* Rb2LaBiSe4 (P2/m), neutral Rb-on-La antisite, 32-atom cell: r2SCAN+D3(BJ) (remark: doubtful: the moment doesn't fit the electron count, so bands are partly filled on this k-mesh) net spin magnetization integrated over the cell 1.689 μB, largest local magnetic moment (spin contribution) 0.103 μB